According to GGA-PBEsol, neutral V_Pd (13-fold site) in intermetallic MgPd5Zn2 (I4/mmm, no. 139) (32-atom supercell) has a near-Fermi-level density of states (DOS, window half-width ≈ 0.4 eV) of 0.285 states/eV per atom.
According to r²SCAN, neutral B_Pt (3-fold site) in Pt9Cu3B5 (platinum copper boride) (P-62m, no. 189) (34-atom supercell) has a near-Fermi-level density of states (DOS, window half-width ≈ 0.4 eV) of 0.311 states/eV per atom.
According to GGA-PBEsol, B_C (next to 2 Ta and 4 Ti) in ordered TiTa0.5Nb0.5C2 (Pmmm, no. 47) (1-in-16 replacement) has a near-Fermi-level density of states (DOS, window half-width ≈ 0.4 eV) of 0.291 states/eV per atom.
At the HISS level, Ta3NbC (tantalum niobium carbide) (P-1, no. 2) shows a near-Fermi-level density of states (DOS, window half-width ≈ 0.4 eV) of 0.550 states/eV per atom.
According to HSE, intermetallic RuSn2 (I4/mcm, no. 140) has a near-Fermi-level density of states (DOS, window half-width ≈ 0.4 eV) of 0.462 states/eV per atom.
At the r²SCAN level, neutral O_i in HfCo6As4 (hafnium cobalt arsenide) (P-6m2, no. 187) (33-atom supercell) shows a near-Fermi-level density of states (DOS, window half-width ≈ 0.4 eV) of 0.683 states/eV per atom.
At the r²SCAN+SOC level, Hf_W (site 1 of 2) in intermetallic TiTaW2Co12 (Amm2, no. 38) (1-in-4 replacement) shows a near-Fermi-level density of states (DOS, window half-width ≈ 0.4 eV) of 0.816 states/eV per atom.
At the r²SCAN+rVV10 level, Mn_Si in Co2ZrSi2 (cobalt zirconium silicide) (I4/mmm, no. 139) (1-in-10 replacement) shows a near-Fermi-level density of states (DOS, window half-width ≈ 0.4 eV) of 0.535 states/eV per atom, a DOS spin polarization near EF of 5.92 %, a net spin magnetization integrated over the cell of 3.858 μ_B and a highest spin magnetic moment among all atomic sites of 2.952 μ_B.
At the HISS level, neutral V_In in Ti6In2N (titanium indium nitride) (P-3m1, no. 164) (27-atom supercell) shows a near-Fermi-level density of states (DOS, window half-width ≈ 0.4 eV) of 0.757 states/eV per atom.
At the N12 level, intermetallic CoPd9Cu2 (P4/mmm, no. 123) (remark: not the ground state) shows a near-Fermi-level density of states (DOS, window half-width ≈ 0.4 eV) of 1.185 states/eV per atom, a DOS spin polarization near EF of -27.67 % and a highest spin magnetic moment among all atomic sites of 1.942 μ_B.
According to GGA-PBEsol, neutral V_Sc in intermetallic Sc2HfRu3 (P4/mmm, no. 123) (24-atom supercell) has a near-Fermi-level density of states (DOS, window half-width ≈ 0.4 eV) of 0.900 states/eV per atom.
According to HSEsol, NbSeSi (P4/nmm, no. 129) has a near-Fermi-level density of states (DOS, window half-width ≈ 0.4 eV) of 0.339 states/eV per atom.
According to GGA-PBEsol, Se_Te in a sheet of germanium telluride (doped with 11.1% selenium) has a near-Fermi-level density of states (DOS, window half-width ≈ 0.4 eV) of 0.002 states/eV per atom.
According to r²SCAN+rVV10, intermetallic Yb3Co (Pnma, no. 62) has a near-Fermi-level density of states (DOS, window half-width ≈ 0.4 eV) of 8.879 states/eV per atom.
According to r²SCAN, CaAl2Si2 (P63/mmc) has a near-Fermi-level density of states (DOS, window half-width ≈ 0.4 eV) of 0.148 states/eV per atom.
According to vdW-DF-cx, Sb_Nb in Nb4O5 (niobium oxide) (P42/nmc, no. 137) (1-in-16 replacement) has a near-Fermi-level density of states (DOS, window half-width ≈ 0.4 eV) of 0.347 states/eV per atom.
According to GGA-PBEsol, Ag_Pd (5-fold site) in Sr2Pd3AlSi4 (strontium palladium aluminum silicide) (C222, no. 21) (1-in-9 replacement) has a near-Fermi-level density of states (DOS, window half-width ≈ 0.4 eV) of 0.373 states/eV per atom.
According to GGA-PBEsol, a neutral Ag vacancy in La2NiAg (P21/m) (32-atom cell) has a near-Fermi-level density of states (DOS, window half-width ≈ 0.4 eV) of 0.947 states/eV per atom.
At the r²SCAN+SOC level, P_N in Ta3Ga2N (tantalum gallium nitride) (P4132, no. 213) (doped with 25% phosphorus) (remark: doubtful: the average over energy may be far from the value at the Fermi level itself, and can even change the other way) shows a near-Fermi-level density of states (DOS, window half-width ≈ 0.4 eV) of 0.394 states/eV per atom.
According to GGA-PBEsol, neutral Ti_In in intermetallic Ti3In (Fm-3m, no. 225) (32-atom supercell) has a near-Fermi-level density of states (DOS, window half-width ≈ 0.4 eV) of 1.467 states/eV per atom, a DOS spin polarization near EF of -6.43 % and a highest spin magnetic moment among all atomic sites of 1.201 μ_B.
At the MS-B86bl level, Ir_Rh in intermetallic Hf3Rh2Co (P4/mmm, no. 123) (doped with 25% iridium) shows a near-Fermi-level density of states (DOS, window half-width ≈ 0.4 eV) of 0.691 states/eV per atom, a DOS spin polarization near EF of 8.30 %, a net spin magnetization integrated over the cell of 3.227 μ_B and a highest spin magnetic moment among all atomic sites of 1.499 μ_B.
At the WC level, neutral Ne_i in intermetallic IrZnIn2 (P63/mmc, no. 194) (32-atom supercell) shows a near-Fermi-level density of states (DOS, window half-width ≈ 0.4 eV) of 0.241 states/eV per atom.
At the rVV10 level, Nb_Hf (5-fold site) in Hf3S4Te2 (C2/m, no. 12) (1-in-9 replacement) shows a near-Fermi-level density of states (DOS, window half-width ≈ 0.4 eV) of 0.295 states/eV per atom.
According to OFR2, Sc_Ti in Ti3AlC (titanium aluminum carbide) (Pm-3m, no. 221) (1-in-24 replacement) has a near-Fermi-level density of states (DOS, window half-width ≈ 0.4 eV) of 0.659 states/eV per atom.